- La2ZnCrO6 [R-3], (11-20) surface, 11.1 Å film: r2SCAN nearest-neighbor distance averaged over all atoms 1.977 Å, extent of the slab's atomic coordinates along the surface normal 10.40 Å, smallest interatomic separation 1.640 Å
- MgNi5 intermetallic, (010) slab, t ≈ 11 Å, outermost Ni atoms replaced with Pd: PBEsol nearest-neighbor distance averaged over all atoms 2.477 Å, thickness t measured between outermost atomic centres 9.396 Å, nearest-neighbor distance between a substituted site and the rest of the film 2.620 Å
- Sr2Zn3O5 [Immm], (010) surface, 4.2 Å film: HSE06 nearest-neighbor distance averaged over all atoms 2.068 Å, extent of the slab's atomic coordinates along the surface normal 2.710 Å, smallest interatomic separation 1.885 Å
- tetragonal Al2GaAsSb2 [I-4m2], (100) facet, 4.2-Å-thick slab: HSE06 nearest-neighbor distance averaged over all atoms 2.512 Å, extent of the slab's atomic coordinates along the surface normal 3.147 Å, smallest interatomic separation 2.383 Å
- trigonal In2GeSTe2 [P3m1], (11-20) facet, 6.2-Å-thick slab: PBEsol nearest-neighbor distance averaged over all atoms 2.684 Å, extent of the slab's atomic coordinates along the surface normal 4.726 Å, smallest interatomic separation 2.325 Å
- monoclinic MgPd3P (magnesium palladium phosphide) [P2_1/m], (010) facet, 5.9-Å-thick slab: r2SCAN nearest-neighbor distance averaged over all atoms 2.358 Å, extent of the slab's atomic coordinates along the surface normal 3.992 Å, smallest interatomic separation 2.246 Å
- monoclinic ordered Hg0.25Zn0.75Te [Cm], (010) facet, 6.5-Å-thick slab: HSE06 nearest-neighbor distance averaged over all atoms 2.635 Å, extent of the slab's atomic coordinates along the surface normal 4.952 Å, smallest interatomic separation 2.595 Å
- orthorhombic Fe5Si (iron silicide) [Cmmm], (010) facet, 17.7-Å-thick slab: PBEsol nearest-neighbor distance averaged over all atoms 2.384 Å, extent of the slab's atomic coordinates along the surface normal 15.71 Å, smallest interatomic separation 2.370 Å
- monoclinic In5Sn6 intermetallic [C2/m], (110) facet, 5.4-Å-thick slab: PBEsol nearest-neighbor distance averaged over all atoms 3.071 Å, extent of the slab's atomic coordinates along the surface normal 3.204 Å, smallest interatomic separation 3.044 Å
- tetragonal ordered Ga0.2Al0.8As0.6Sb0.4 [I-4m2], (100) facet, 8.3-Å-thick slab: HSE06 nearest-neighbor distance averaged over all atoms 2.489 Å, extent of the slab's atomic coordinates along the surface normal 7.287 Å, smallest interatomic separation 2.429 Å
- monoclinic La2AlSi (lanthanum aluminum silicide) [P2_1/m], (110) facet, 10.0-Å-thick slab: r2SCAN nearest-neighbor distance averaged over all atoms 2.783 Å, extent of the slab's atomic coordinates along the surface normal 9.521 Å, smallest interatomic separation 2.496 Å
- cubic VAl12 intermetallic [Im-3], (001) facet, 3.8-Å-thick slab: r2SCAN nearest-neighbor distance averaged over all atoms 2.670 Å, extent of the slab's atomic coordinates along the surface normal 2.761 Å, smallest interatomic separation 2.660 Å
- cubic KHgTlTe (potassium mercury thallium telluride) [F-43m], (110) facet, 5.7-Å-thick slab: HSE06 nearest-neighbor distance averaged over all atoms 3.295 Å, extent of the slab's atomic coordinates along the surface normal 4.245 Å, smallest interatomic separation 3.145 Å
- Hf4S [P2/c], (001) surface, 11.4 Å film: r2SCAN nearest-neighbor distance averaged over all atoms 2.509 Å, extent of the slab's atomic coordinates along the surface normal 9.809 Å, smallest interatomic separation 2.467 Å
- cubic RuSeTe [P2_13], (001) facet, 9.2-Å-thick slab: HSE06 nearest-neighbor distance averaged over all atoms 2.482 Å, extent of the slab's atomic coordinates along the surface normal 7.706 Å, smallest interatomic separation 2.380 Å
- monoclinic MgZrTiO5 (magnesium zirconium titanium oxide) [C2/m], (100) facet, 10.0-Å-thick slab: r2SCAN nearest-neighbor distance averaged over all atoms 1.910 Å, extent of the slab's atomic coordinates along the surface normal 9.432 Å, smallest interatomic separation 1.706 Å
- matlockite-type BaFCl [P4/nmm], (100) facet, 10.9-Å-thick slab: r2SCAN nearest-neighbor distance averaged over all atoms 2.770 Å, extent of the slab's atomic coordinates along the surface normal 8.863 Å, smallest interatomic separation 2.513 Å
- MoReS2Te2 [Imm2], (110) surface, 5.0 Å film: r2SCAN nearest-neighbor distance averaged over all atoms 2.474 Å, extent of the slab's atomic coordinates along the surface normal 3.901 Å, smallest interatomic separation 2.311 Å
- orthorhombic Bi3SbS6 [Cmc2_1], (110) facet, 8.5-Å-thick slab: HSE06 nearest-neighbor distance averaged over all atoms 2.512 Å, extent of the slab's atomic coordinates along the surface normal 6.853 Å, smallest interatomic separation 2.371 Å
- monoclinic Sc4GeO8 [C2/m], (110) facet, 8.9-Å-thick slab: HSE06 nearest-neighbor distance averaged over all atoms 1.920 Å, extent of the slab's atomic coordinates along the surface normal 8.986 Å, smallest interatomic separation 1.771 Å
- PtZn3 intermetallic, (100) slab, t ≈ 8 Å, outermost Pt atoms replaced with Ni: PBEsol nearest-neighbor distance averaged over all atoms 2.525 Å, thickness t measured between outermost atomic centres 5.545 Å, nearest-neighbor distance between a substituted site and the rest of the film 2.452 Å
- orthorhombic TiNb2Mo3 intermetallic [Amm2], (010) facet, 4.6-Å-thick slab: r2SCAN nearest-neighbor distance averaged over all atoms 2.574 Å, extent of the slab's atomic coordinates along the surface normal 2.507 Å, smallest interatomic separation 2.499 Å
- tetragonal Cr2As (chromium arsenide) [P4/nmm], (001) facet, 6.2-Å-thick slab: PBEsol (remark: doubtful) nearest-neighbor distance averaged over all atoms 2.474 Å, extent of the slab's atomic coordinates along the surface normal 3.826 Å, smallest interatomic separation 2.474 Å
- BaZrO3 [Imma]: PBEsol (remark: doubtful) nearest-neighbor distance averaged over all atoms 2.230 Å, average nearest-neighbor distance around Ba (CN = 5) 2.837 Å